Compound; Symmetry; System; Functional; Remark; Result
tetragonal Al2NiTi; P4/mmm; (110) surface plane, 4.0 Å thick film; MACE-MPA-0 (machine-learned potential); -; surface energy 1.7 J/m2
Zr6RhAs2; P31m; -; DFT-r2SCAN; -; density of states within about 0.4 eV of the Fermi level 0.765 states/eV per atom
triclinic Mo3TiSe7Te; P1; -; optB88-vdW; -; density of states within about 0.4 eV of the Fermi level 0.415 states/eV per atom
Zr4Ag; I4/m; (101) surface, 7.1 Å film; BEEF-vdW; -; work function 3.5 eV
monoclinic PtHf3Se8; C2/m; -; r2SCAN+D3(BJ)-ATM; -; volume 25 Å³/atom
tetragonal BiInPd2Ti2; I-42d; -; SevenNet-0+D3(BJ) (machine-learned potential); -; volume 20 Å³/atom
rhombohedral AgK2Rb3Sb2; R-3m; (11-20) surface plane, 9.1 Å thick film; MS-B86bl; -; ionization potential 2.5 eV
MgScPdNi; F-43m; neutral Pd-on-Ni antisite, 32-atom cell; DFT-PBEsol; -; density of states within about 0.4 eV of the Fermi level 0.606 states/eV per atom
trigonal Ga4In2As3Sb3; P31m; (10-10) surface plane, 19.1 Å thick film; DFT-r2SCAN; -; surface energy 0.5 J/m2
orthorhombic Mg2RaS3; Immm; bismuth incorporated on the sulfur sublattice (Bi_S) (6-fold site), substituted fraction x = 1/27; DFT-r2SCAN; -; "lattice constant a 4.229 Å; lattice constant b 5.274 Å; lattice constant c 13.10 Å; mean distance from the doped site to its 2 nearest neighbours 2.737 Å; change in volume per atom 1.786 %"
tetragonal ZnNi6Ru; P4/mmm; -; DFT-r2SCAN; -; "lattice constant a 3.542 Å; lattice constant c 7.071 Å"
hexagonal Co; P6/mmm; (0001) surface plane, 10.4 Å thick film; DFT-PBEsol; -; "mean distance to the nearest neighbour 2.265 Å; distance between the film's outermost nuclei 9.261 Å; shortest distance between two atoms 2.253 Å"
Pb5SnTe6; P2/m; neutral Te-on-Pb antisite (site 2 of 3), 24-atom cell, from the pure elements; r2SCAN-L; doubtful: it includes the strain energy of another functional's geometry; formation energy 2.2 eV
tetragonal AlCoTi; I4mm; neutral vacancy on the titanium sublattice (V_Ti), 27 atoms/cell; PBEsol+DMFT; -; "largest lasting moment of a d shell in the paramagnet 0.284 μB; largest instantaneous moment of a d shell 1.647 μB"
cubic BiZr; P213; -; BEEF-vdW; -; density of states within about 0.4 eV of the Fermi level 0.523 states/eV per atom
monoclinic RbH4VO2F4; C2/c; neutral hydrogen self-interstitial (H_i), 24 atoms/cell; sX-LDA; doubtful; calculated widest gap near the Fermi level 3.894 eV